## orthorhombic Sb<sub>2</sub>Te<sub>3</sub> (space group Pnma, orthorhombic), -2.4% uniaxial strain along [001]
PBE+D3(BJ) results
longest distance from Te to its first shell of neighbours: 3.236 Å
mean transverse strain: 1.048 %

## orthorhombic S<sub>3</sub>TeZr<sub>2</sub> (space group Pmn2<sub>1</sub>, orthorhombic), -3% biaxial strain in the (010) plane
rev-vdW-DF2 results
longest distance from Te to its first shell of neighbours: 2.959 Å
strain normal to the (010) plane: 1.941 %

## W3MoSe2Te6 (space group Pm), -1% biaxial strain in the (001) plane
PBE+D3(BJ) results
longest distance from Te to its first shell of neighbours: 2.810 Å
strain normal to the (001) plane: 1.229 %

## orthorhombic BeCSnTe (space group I2<sub>1</sub>2<sub>1</sub>2<sub>1</sub>, orthorhombic)
DFT-r2SCAN results
longest distance from Te to its first shell of neighbours: 2.758 Å

## monoclinic Ge<sub>5</sub>STe<sub>4</sub> (space group Cm, monoclinic), +1.2% biaxial strain in the (001) plane
DFT-r2SCAN results
longest distance from Te to its first shell of neighbours: 3.403 Å
strain normal to the (001) plane: -0.971 %

## monoclinic BiSbSeTe<sub>2</sub> (space group C2/m, monoclinic), -3% biaxial strain in the (100) plane
PBE+D3(BJ) results
longest distance from Te to its first shell of neighbours: 3.041 Å
strain normal to the (100) plane: 3.375 %

## monoclinic Mo<sub>2</sub>S<sub>3</sub>Te<sub>5</sub>W<sub>2</sub> (space group Pm, monoclinic), -1.2% biaxial strain in the (001) plane
rev-vdW-DF2 results
longest distance from Te to its first shell of neighbours: 2.743 Å
strain normal to the (001) plane: 0.592 %

## Ge2Sb2Te5 (space group Cm), +3% uniaxial strain along [001]
DFT-r2SCAN results
longest distance from Te to its first shell of neighbours: 3.485 Å
mean transverse strain: -0.520 %

## Mo3VS2Te6 (space group Pmm2), -1.5% biaxial strain in the (010) plane
rev-vdW-DF2 results
longest distance from Te to its first shell of neighbours: 2.750 Å
strain normal to the (010) plane: 1.399 %

## monoclinic Hg<sub>2</sub>Se<sub>3</sub>TeZn<sub>2</sub> (space group Pm, monoclinic), +1.2% uniaxial strain along [100]
DFT-PBEsol results
longest distance from Te to its first shell of neighbours: 2.757 Å
mean transverse strain: -0.383 %

## Cd3HgSe2Te2 (space group Pmm2), -1% biaxial strain in the (001) plane
DFT (LDA) results
longest distance from Te to its first shell of neighbours: 2.769 Å
strain normal to the (001) plane: 1.510 %

## Mn2SeTe (space group C222), -1% uniaxial strain along [001]
DFT-PBEsol results
longest distance from Te to its first shell of neighbours: 2.647 Å
mean transverse strain: 0.429 %

## BaAg2ZrTe4 (space group Cmm2), at 1 GPa
DFT-PBE results
longest distance from Te to its first shell of neighbours: 3.002 Å
change in volume: -4.861 %

## monoclinic Mo<sub>4</sub>S<sub>4</sub>SeTe<sub>3</sub> (space group Cm, monoclinic), +0.8% biaxial strain in the (100) plane
PBE+D3(BJ) results
longest distance from Te to its first shell of neighbours: 2.716 Å
strain normal to the (100) plane: -0.338 %

## Ge8S3Se2Te3 (space group C2/m), at 1.5 GPa
DFT-r2SCAN results
longest distance from Te to its first shell of neighbours: 3.010 Å
change in volume: -4.572 %

## monoclinic Te (space group C2/m, monoclinic), at 0.5 GPa
DFT-PBEsol results
remark: doubtful
longest distance from Te to its first shell of neighbours: 3.219 Å